DFT (r2SCAN) run on In4Al3AsSb6 in Cm, no. 8, neutral interstitial As, 42-atom cell, from the pure elements (remark: doubtful: it includes the strain energy of another functional's geometry) finished: ΔEf = 2.1 eV
DFT (PBEsol) run on La2NiCdSb4 in P-4m2, no. 115, neutral antisite Ni on the Cd sublattice, 32-atom cell, from the pure elements finished: ΔEf = -0.2 eV
r2SCAN+rVV10 run on MgLa2Ni3Sb4 in P-4m2, no. 115, neutral La monovacancy, 30-atom cell, from the pure elements finished: ΔEf = 3.6 eV
hybrid DFT (HSE06) run on Pt2PdAl in Fmmm, no. 69, neutral antisite Pd on the Pt sublattice (12-fold site), 32-atom cell, from the pure elements (remark: doubtful: it includes the strain energy of another functional's geometry) finished: ΔEf = 0.1 eV
DFT (r2SCAN) run on MgCd3SeTe3 in Pmm2, neutral Te vacancy (site 1 of 3), 32-atom cell, from the pure elements finished: ΔEf = 2.9 eV
DFT (PBEsol) run on La2BiO5 in C2, no. 5, neutral La monovacancy (site 3 of 4), 32-atom cell, from the pure elements (remark: doubtful: a reported test of magnetic order or of stability may not show what is said of it) finished: ΔEf = 11.5 eV
hybrid DFT (HSE06) run on Ba2TiRuO6 in P4/mmm, no. 123, neutral O monovacancy (next to 1 Ru and 1 Ti), 40-atom cell, from the pure elements (remark: doubtful: it includes the strain energy of another functional's geometry) finished: ΔEf = 3.3 eV
MACE-MPA-0 (machine-learned potential) run on Mg14CrGa in P-6m2, neutral Ga interstitial, 32-atom cell, from the pure elements finished: ΔEf = 0.9 eV